Within DFT-HSE06, the RbKAuAs(1 1 0) surface (space group Ama2) (9.7 Å thick) is found to have an electron affinity of 1.29 eV.
Within SevenNet-l3i5 (machine-learned potential), the neutral Au vacancy (site 3 of 5) in Ca4Au5Si3 (space group Cm) (supercell size: 36 atoms, reference: pure elements) is found to have a formation energy E_f of 1.14 eV.
the SrCuZn2Ga(0 1 0) surface (space group Imm2) (8.5 Å thick) was studied in DFT-HSE06 (remark: doubtful: it includes the strain energy of another functional's geometry), where its γ_surf equals 0.87 J/m².
the Sc3Ir2Sn(1 1 0) surface (space group P4/mmm) (8.8 Å thick) was studied in DFT-HSE06, where its DOS within ~0.2 eV of EF equals 0.516 states/eV per atom.
Within HSEsol, Zr6Al2InN3 (space group Cmcm) is found to have a theoretical Eg of 0.00 eV.
Ta4Se7S (space group Pm) was studied in r²SCAN+D3(BJ), where its ΔHf equals -0.96 eV/atom.
Within r²SCAN+rVV10, W at the Hg position in cinnabar (mercury sulfide) (space group P3221) (1 in every 12 substituted) is found to have a total spin moment per cell of 2.074 Bohr magnetons and a maximum local spin moment of 1.369 Bohr magnetons.
Within r²SCAN+D3(BJ), In substituting for Pt in L12 TiPt3 (space group Pm-3m) (16.7% In) (remark: doubtful: the average over energy may be far from the value at the Fermi level itself, and can even change the other way) is found to have a DOS within ~0.4 eV of EF of 0.924 states/eV per atom.
the Ta9Nb2(0 0 1) surface (space group C2/m) (10.9 Å thick) was studied in v2-sregTM, where its electron work function equals 3.84 eV.
Within DFT-r2SCAN, Li at the Au position (16-fold site) in Au6Cu7 (space group R-3m) (1 in every 24 substituted) is found to have a lattice constant a of 4.949 Å, a length of lattice vector c of 26.24 Å, an average distance from the impurity site to the 16 nearest atoms of 2.848 Å and a relative change in volume per atom of -0.250 %.
the Hf5VRu4(1 1 0) surface (space group P4/mmm) (9.1 Å thick) was studied in HISS (remark: doubtful: it includes the strain energy of another functional's geometry), where its γ_surf equals 2.16 J/m².
The (100) surface of Mo2Sb3 (space group C2/m) (5.9 Å film) was studied in DFT-r2SCAN, where its average nearest-neighbor distance equals 2.726 Å, its distance between the top and bottom atomic planes of the slab equals 4.242 Å and its minimum interatomic distance equals 2.593 Å.
Within r²SCAN+D3(BJ), Zr3SSe4Te (space group P3m1) is found to have a DOS within ~0.4 eV of EF of 0.154 states/eV per atom.
The (11-20) surface of CsRhSe2 (space group R3m) (5.8 Å film) was studied in MS-PBEl (remark: doubtful: it includes the strain energy of another functional's geometry), where its γ_surf equals 0.38 J/m².
Li2MgIn (space group Fm-3m) was studied in DFT-HSE06, where its DOS within ~0.4 eV of EF equals 0.254 states/eV per atom.
Within MS2, TeSeO4 (space group Ima2) (remark: doubtful: it includes the strain energy of another functional's geometry) is found to have a ΔHf of -1.00 eV/atom.
Within r²SCAN+D3(BJ), HgZn2S2Se (space group R3m) is found to have a harmonic average of the effective mass of holes over crystal directions of 0.267 m_e.
The neutral Nb vacancy (site 2 of 3) in Nb5Ge (space group Cmmm) (Ge-rich limit, 24-atom supercell) was studied in r²SCAN+SOC (remark: doubtful: it includes the strain energy of another functional's geometry), where its formation energy E_f equals 2.79 eV.
the Co4PtNi2(11-20) surface (space group R3m) (6.4 Å thick) was studied in DFT (LDA), where its DOS within ~0.2 eV of EF equals 1.336 states/eV per atom and its maximum local spin moment equals 1.919 Bohr magnetons.
Within DFT-HSE06, CsRb2Cr3Se6 (space group Cm) is found to have an average distance d_avg from Rb to the 6 nearest atoms of 3.427 Å and an average distance d_avg from Cs to the 6 nearest atoms of 3.448 Å.
LaYNb2O8 (space group I-4) was studied in optB88-vdW, where its volume equals 13.4 Å³/atom.
Within BEEF-vdW, Cu4SiGeTe6 (space group Cm) is found to have a ΔHf of -0.08 eV/atom.
Within AM05, Hf2TaZr3GaBi2 (space group Amm2) is found to have a ΔHf of -0.36 eV/atom.
Cd3HgSe4 (space group Pmn21) was studied in DFT-r2SCAN, where its lattice constant a equals 8.693 Å, its unit cell dimension b equals 7.528 Å and its length of lattice vector c equals 7.100 Å.
The (010) surface of GeSiO4 (space group Cmmm) (12.3 Å film) was studied in DFT-r2SCAN, where its E_vac − E_VBM equals 8.13 eV.
Within MACE-MPA-0 (machine-learned potential), FeCoNi6 (space group Fm-3m) is found to have a compression modulus of 216 GPa.
Within DFT-HSE06, neutral interstitial In in InAlN2 (space group Cm) (32-atom supercell) is found to have a theoretical width of the largest electronic gap close to EF of 1.278 eV and a theoretical E_LUMO − E_HOMO of 0.000 eV. Experiment gives Al0.5In0.5N (alloy, wurtzite, P63mc) an optical gap of 2.56 eV (film, sputtered on sapphire, degenerate n-type 10^20-10^21 cm-3, Burstein-Moss shifted).
Within DFT-r2SCAN, the Y3FeAl3Sn2(10-10) surface (space group P-62m) (18.6 Å thick) is found to have a DOS within ~0.2 eV of EF of 0.422 states/eV per atom.
Within r²SCAN+SOC, Ta substituting for V (10-fold site) in VNi (space group Pnma) (1 in 16) is found to have a DOS within ~0.4 eV of EF of 0.953 states/eV per atom.
Within SevenNet-l3i5 (machine-learned potential), SrBe2PAs (space group I4mm) is found to have a single-crystal elastic constant C44 of 16.14 GPa, a Poisson's ratio νH in the Hill approximation of 0.329, an aggregate compressional wave velocity VP of 4.770 km s⁻¹, an isotropic aggregate VS of 2.406 km s⁻¹ and an elastic-constant Debye temperature TD of 307.4 K.
The neutral As vacancy (site 1 of 3) in Ga4Al4PAs7 (space group R3) (supercell size: 32 atoms, reference: pure elements) was studied in DFT-PBEsol, where its formation energy E_f equals 2.26 eV.
Within HSE03, the Ag2GaBO4(1 0 0) surface (space group I-4) (7.3 Å thick) is found to have an electron affinity of 3.82 eV.